Calculated properties

Task: estimate the r²SCAN result for the (110) surface of cubic Y2O3 (Ia-3) (ending in YO3 over 2 Y, 3 O, Y, YO2, O, 2 Y, O, YO2, Y, 3 O, 2 Y, YO3 and YO2, from the bulk band edges).
Answer: ionization potential 5.13 eV